[DFT-r2SCAN] NaGeP (R3m): lattice constant a = 3.636 Å, lattice constant c = 17.02 Å
[DFT-r2SCAN] Al2ScSi (P4/mmm), Sn substituting for Al, on 1 of 16 sublattice sites: lattice constant a = 3.945 Å, lattice constant c = 4.333 Å, mean distance from the doped site to its 12 nearest neighbours = 3.007 Å, change in volume per atom = 2.179 %
[DFT-r2SCAN] RhRu3La2Ge4 (P-4m2): lattice constant a = 4.278 Å, lattice constant c = 10.27 Å
[DFT-r2SCAN] LiNbO3 (Pm), F substituting for O (2-fold site), 1 in 18: lattice constant a = 3.926 Å, lattice constant b = 3.928 Å, lattice constant c = 4.073 Å, mean distance from the doped site to its nearest neighbour = 2.029 Å, change in volume per atom = 0.301 %
[DFT-r2SCAN] Zn2TiO4 (P4322), Pt substituting for Zn (6-fold site), 1 in 8: lattice constant a = 5.967 Å, lattice constant c = 8.629 Å, mean distance from the doped site to its 6 nearest neighbours = 2.268 Å, change in volume per atom = 1.863 %
[DFT-r2SCAN] Ga7As6Sb (Cm): lattice constant a = 7.026 Å, lattice constant b = 4.056 Å, lattice constant c = 23.31 Å
[DFT-r2SCAN] Ag2InGaTe4 (I-42m), Pb substituting for In, 1 in 4: lattice constant a = 6.346 Å, lattice constant c = 13.01 Å, mean distance from the doped site to its 4 nearest neighbours = 3.021 Å, change in volume per atom = 1.264 %
[r²SCAN+rVV10] Mo3WSe4Te4 (Pmm2), In substituting for Mo (site 3 of 3), on 1 of 6 sublattice sites: lattice constant a = 3.414 Å, lattice constant b = 13.84 Å, lattice constant c = 6.097 Å, mean distance from the doped site to its 6 nearest neighbours = 2.838 Å, change in volume per atom = 3.117 %
[DFT-r2SCAN] ZnCa5O6 (C2/m), In substituting for Ca (site 3 of 3), on 1 of 20 sublattice sites: lattice constant a = 5.781 Å, lattice constant b = 10.03 Å, lattice constant c = 5.761 Å, mean distance from the doped site to its 6 nearest neighbours = 2.375 Å, change in volume per atom = 0.505 %
[DFT-PBEsol] Cu2InMnSe4 (I-42m), Ga substituting for In, 1 in 4: lattice constant a = 5.633 Å, lattice constant c = 11.18 Å, mean distance from the doped site to its 4 nearest neighbours = 2.444 Å, change in volume per atom = -1.362 %
[DFT-r2SCAN] FeB (Cmcm), Li substituting for Fe, on 1 of 12 sublattice sites: lattice constant a = 2.905 Å, lattice constant b = 7.584 Å, lattice constant c = 2.916 Å, mean distance from the doped site to its 7 nearest neighbours = 2.192 Å, change in volume per atom = -0.389 %
[DFT-r2SCAN] In4Pd4Mg5 (P-1): lattice constant a = 3.456 Å, lattice constant b = 8.791 Å, lattice constant c = 8.791 Å
[DFT-r2SCAN] Hf3Ti2Ge3 (P63/mcm): lattice constant a = 7.805 Å, lattice constant c = 5.333 Å
[DFT-HSE06] AgMg2F5 (Cmcm), O substituting for F (site 3 of 3), on 1 of 30 sublattice sites: lattice constant a = 3.872 Å, lattice constant b = 10.34 Å, lattice constant c = 10.08 Å, mean distance from the doped site to its 2 nearest neighbours = 2.049 Å, change in volume per atom = -0.591 %
[DFT-r2SCAN] Al8Cu4La (C2/m), Cd substituting for Al (14-fold site), on 1 of 16 sublattice sites: lattice constant a = 10.28 Å, lattice constant b = 8.882 Å, lattice constant c = 5.165 Å, mean distance from the doped site to its 14 nearest neighbours = 2.938 Å, change in volume per atom = 1.326 %
[DFT-r2SCAN] Sn2Ca4N (I41/amd): lattice constant a = 4.873 Å, lattice constant c = 28.96 Å